Ca4YTe5 (I4/mmm), species: Te
functional: r²SCAN+rVV10
mean energy to give off all its Te as a solid: 3.71 eV per Te atom
relative mass loss Δm/m0 for full Te removal: 71.9 %